Calculated properties

transition-state theory on optB88-vdW//r2SCAN+rVV10 run on bare TiN(100), reaction [C5H4N]* + Mo(cht)(CO)3 → [C5H4N]Mo(cht)(CO)2* + CO (Mo(cht)(CO)3 = tricarbonyl(cycloheptatriene)molybdenum) at a full inhibitor layer of pyridine (bound by pyridine → C5H4N* + ½ H2; 4.5 per nm²), less one molecule per cell,, 1.78 nm² cell, gas at 10 Pa (remark: not checked against measurements; a spectator ligand has slipped on or left its metal; its electronic state is in doubt; with estimated vibrations) finished: log10 of the net rate per site in s⁻¹, ignoring competing reactions (150 °C) = -27.7, log10 of the net rate per site in s⁻¹, ignoring competing reactions (250 °C) = -23.1, log10 of the net rate per site in s⁻¹, ignoring competing reactions (350 °C) = -19.9
transition-state theory on optB88-vdW//r2SCAN+rVV10 run on amorphous HfO2 with 6.7 OH/nm², reaction MoO2Cl2 → MoO2Cl* + Cl* at a full inhibitor layer of 3-hexyne (bound by hexyne + H* → C6H11*; 2.5 per nm²), less one molecule per cell,, 1.19 nm² cell, gas at 10 Pa (remark: not checked against measurements; from a constrained structure, not a true saddle; in the adsorbed product the ligand only bridges to the surface; no saddle was found; one patch of a glass that a learned potential made; the product can fall back, so it assumes a further step that takes 1 s; with estimated vibrations) finished: log10 of the net rate per site in s⁻¹, ignoring competing reactions (250 °C) = 1.0, log10 of the net rate per site in s⁻¹, ignoring competing reactions (400 °C) = -2.3, log10 of the net rate per site in s⁻¹, ignoring competing reactions (550 °C) = -4.3
transition-state theory on optB88-vdW//r2SCAN+rVV10 run on half-monolayer Cl adsorbed in the fourfold hollows of Cu(100) (c(2×2) overlayer), reaction Ru(tmm)(CO)3 → Ru(tmm)(CO)2* + CO* (and then CO leaves to the gas; Ru(tmm)(CO)3 = tricarbonyl(trimethylenemethane)ruthenium), 1.01 nm² cell, gas at 10 Pa (remark: r2SCAN+rVV10 missed its lab check on sticking probabilities; a higher saddle may lie on the way; an upper limit) finished: log10 of the net rate per site in s⁻¹, ignoring competing reactions (150 °C) = -15.3, log10 of the net rate per site in s⁻¹, ignoring competing reactions (250 °C) = -12.4, log10 of the net rate per site in s⁻¹, ignoring competing reactions (350 °C) = -10.3, log10 of the net rate per site in s⁻¹, ignoring competing reactions (450 °C) = -8.8
transition-state theory on optB88-vdW//r2SCAN+rVV10 run on bare tungsten(110), reaction MoOCl4 → MoOCl3* + Cl* at a full inhibitor layer of aniline (bound by aniline → C6H6N* + ½ H2; 2.7 per nm²), less one molecule per cell,, 1.48 nm² cell, gas at 10 Pa (remark: not checked against measurements; from a constrained structure, not a true saddle; the product can fall back, so it assumes a further step that takes 1 s; with estimated vibrations) finished: log10 of the net rate per site in s⁻¹, ignoring competing reactions (250 °C) = -1.1, log10 of the net rate per site in s⁻¹, ignoring competing reactions (400 °C) = -0.9, log10 of the net rate per site in s⁻¹, ignoring competing reactions (550 °C) = -0.7
transition-state theory on optB88-vdW//r2SCAN+rVV10 run on amorphous SiO2 with 4.1 OH/nm², reaction [C4H10O2Si]H* + Ru(EtCp)2 → [C4H10O2Si]Ru(EtCp)* + EtCpH (Ru(EtCp)2 = bis(ethylcyclopentadienyl)ruthenium) at a full inhibitor layer of butyltrihydroxysilane (bound by Si(nBu)(OH)3 + H* → SiC4H11O2* + H2O; 2.8 per nm²), less one molecule per cell,, 1.45 nm² cell, gas at 10 Pa (remark: not checked against measurements; an unconfirmed saddle; one patch of a glass that a learned potential made; the slab has a lower form; with estimated vibrations) finished: Arrhenius activation energy of the reaction from the adsorbed state (250 °C) = 2.01 eV, log10 of the reverse rate constant in s⁻¹ (250 °C) = 3.9, log10 of the reaction probability per collision (250 °C) = -14.4
transition-state theory on optB88-vdW//r2SCAN+rVV10 run on bare ruthenium(0001), reaction [C6H15O3Si]* + HfCp2Me2 → Me* + [C6H15O3Si]Hf(C5H5)2Me* (HfCp2Me2 = bis(cyclopentadienyl)dimethylhafnium) at a full inhibitor layer of trimethoxy(propyl)silane (bound by Si(nPr)(OMe)3 → SiC6H15O3* + ½ H2; 1.9 per nm²), 1.57 nm² cell, gas at 10 Pa (remark: not checked against measurements; an unconfirmed saddle; with estimated vibrations) finished: log10 of the rate constant of the reaction from the adsorbed state in s⁻¹ (250 °C) = -0.8